At the GGA-PBEsol level, CsMgCl₃ in R-3m, #166 shows a directional harmonic mean hole mass ⟨1/m_h*⟩⁻¹ of 1.608 m₀.

At the DFT-LDA level, Ge5SiN8 in R-3m (-1.2% uniaxial strain along [1-100]) (remark: doubtful) shows a directional harmonic mean hole mass ⟨1/m_h*⟩⁻¹ of 0.776 m₀.

According to GGA-PBEsol, YScAl₂O₆ in P2₁/c, #14 (at 5 GPa) has a directional harmonic mean hole mass ⟨1/m_h*⟩⁻¹ of 1.130 m₀.

According to vdW-DF-C09, Rb₂Se₃ in Cmc2₁, #36 (-2.25% uniaxial strain along [010], other dimensions held) has a directional harmonic mean hole mass ⟨1/m_h*⟩⁻¹ of 1.054 m₀, a strain energy of 1.666 meV/atom and a σ (uniaxial, tension positive) of -0.767 GPa.

At the r²SCAN level, In₇AlN₈ in Pm, #6 shows a directional harmonic mean hole mass ⟨1/m_h*⟩⁻¹ of 0.165 m₀.

At the DFT-LDA level, 4H-SiC shows a directional harmonic mean hole mass ⟨1/m_h*⟩⁻¹ of 0.639 m₀. Experiment gives it a hole mass of 1 m_e (4H, 300 K).

According to DFT-LDA, K6Si2O7 in P21/c (+2.4% uniaxial strain along [010], other dimensions held) (remark: doubtful) has a directional harmonic mean hole mass ⟨1/m_h*⟩⁻¹ of 8.297 m₀.

At the DFT-LDA level, Zn₃O₂S in Imm2, #44 (at 6 GPa) (remark: doubtful) shows a directional harmonic mean hole mass ⟨1/m_h*⟩⁻¹ of 0.387 m₀.

According to PBE+D3, anatase-type SnO2 in I41/amd (-1.2% biaxial strain in the (001) plane) has a directional harmonic mean hole mass ⟨1/m_h*⟩⁻¹ of 4.803 m₀.

At the GGA-PBEsol level, GeSi2N4 in Pm shows a directional harmonic mean hole mass ⟨1/m_h*⟩⁻¹ of 1.147 m₀.

According to GGA-PBEsol, CsRbPb₂Br₆ in P4/mmm, #123 has a directional harmonic mean hole mass ⟨1/m_h*⟩⁻¹ of 0.128 m₀.

According to PBE+D3(BJ), InGaCdO₄ in R3m, #160 (+2.25% shear strain between [1-100] and [11-20]) has a directional harmonic mean hole mass ⟨1/m_h*⟩⁻¹ of 0.911 m₀, a strain energy of 0.812 meV/atom and a shear stress σ_s of 0.880 GPa.